crystal; system; theory; remark; result
a-In–Ga–Zn–O with cation ratio In:Ga:Zn = 10:1:1; 6 Ga atoms, defect-free, quenched sample 4; r²SCAN; "not checked against measurements; a learned potential made the glass"; average initial-state Ga 1s binding energy shift of the 5 atoms coordinated by 4 O, relative to the average over all Ga atoms -0.01 eV
non-crystalline In-Ga oxide of metal composition In:Ga = 2:1; 24 Ga atoms, defect-free, quenched sample 2; r²SCAN; "not checked against measurements; a learned potential made the glass"; "average initial-state Ga 1s binding energy shift of the 10 atoms coordinated by 4 O, relative to the average over all Ga atoms -0.02 eV; average initial-state Ga 1s binding energy shift of the 10 atoms coordinated by 5 O, relative to the average over all Ga atoms 0.06 eV; average initial-state Ga 1s binding energy shift of the 4 atoms coordinated by 6 O, relative to the average over all Ga atoms -0.11 eV"
a-In–Ga–Zn–O with cation ratio In:Ga:Zn = 1:1:4; 12 Ga atoms, defect-free, quenched sample 1; r²SCAN; "not checked against measurements; a learned potential made the glass"; average initial-state Ga 1s binding energy shift of the 11 atoms coordinated by 4 O, relative to the average over all Ga atoms 0.00 eV
reduced-density amorphous InGaZnO4 (ρ = 5.53 g cm⁻³); 24 Ga atoms, defect-free, quenched sample 7; r²SCAN; "not checked against measurements; a learned potential made the glass"; "average initial-state Ga 1s binding energy shift of the 18 atoms coordinated by 4 O, relative to the average over all Ga atoms 0.03 eV; average initial-state Ga 1s binding energy shift of the 5 atoms coordinated by 5 O, relative to the average over all Ga atoms -0.12 eV"
a-In–Ga–Zn–O with cation ratio In:Ga:Zn = 4:1:1; 12 Ga atoms, defect-free, quenched sample 4; r²SCAN; "not checked against measurements; a learned potential made the glass"; "average initial-state Ga 1s binding energy shift of the 3 atoms coordinated by 4 O, relative to the average over all Ga atoms 0.10 eV; average initial-state Ga 1s binding energy shift of the 6 atoms coordinated by 5 O, relative to the average over all Ga atoms -0.03 eV; average initial-state Ga 1s binding energy shift of the 3 atoms coordinated by 6 O, relative to the average over all Ga atoms -0.05 eV"
a-In–Ga–Zn–O with cation ratio In:Ga:Zn = 1:2:1; 36 Ga atoms, defect-free, quenched sample 3; r²SCAN; "not checked against measurements; a learned potential made the glass"; "average initial-state Ga 1s binding energy shift of the 24 atoms coordinated by 4 O, relative to the average over all Ga atoms -0.03 eV; average initial-state Ga 1s binding energy shift of the 11 atoms coordinated by 5 O, relative to the average over all Ga atoms 0.11 eV"
a-In–Ga–Zn–O with cation ratio In:Ga:Zn = 5:1:6; 6 Ga atoms, defect-free, quenched sample 3; r²SCAN; "not checked against measurements; a learned potential made the glass"; average initial-state Ga 1s binding energy shift of the 5 atoms coordinated by 4 O, relative to the average over all Ga atoms -0.01 eV
a-In–Ga–Zn–O with cation ratio In:Ga:Zn = 2:2:1; 28 Ga atoms, defect-free, quenched sample 3; r²SCAN; "not checked against measurements; a learned potential made the glass"; "average initial-state Ga 1s binding energy shift of the 18 atoms coordinated by 4 O, relative to the average over all Ga atoms -0.04 eV; average initial-state Ga 1s binding energy shift of the 10 atoms coordinated by 5 O, relative to the average over all Ga atoms 0.07 eV"
a-In–Ga–Zn–O with cation ratio In:Ga:Zn = 1:1:2; 18 Ga atoms, defect-free, quenched sample 4; r²SCAN; "not checked against measurements; a learned potential made the glass"; "average initial-state Ga 1s binding energy shift of the 15 atoms coordinated by 4 O, relative to the average over all Ga atoms -0.01 eV; average initial-state Ga 1s binding energy shift of the 3 atoms coordinated by 5 O, relative to the average over all Ga atoms 0.05 eV"
amorphous Ga-Zn oxide (Ga:Zn = 1:5); 12 Ga atoms, defect-free, quenched sample 2; r²SCAN; "not checked against measurements; a learned potential made the glass"; average initial-state Ga 1s binding energy shift of the 12 atoms coordinated by 4 O, relative to the average over all Ga atoms 0.00 eV